LAK on r2SCAN geometries run on a-InGaZnO4, O atom (of a hydroxyl; neighbours Ga at 1.95 Å (which has 4 O), In at 2.24 Å (6 O), In at 2.57 Å (5 O); H at 0.969 Å; 0.97 Å from the defect) at interstitial H (charge +1; as a hydroxyl; nearest metals Ga at 2.5 Å, In at 2.6 Å, In at 2.8 Å, Zn at 2.8 Å and Ga at 2.8 Å) (remark: such values missed their lab check; a learned potential made the glass) finished: quadrupole coupling C_Q of ¹⁷O = -6.05 MHz, field-gradient asymmetry η = 0.57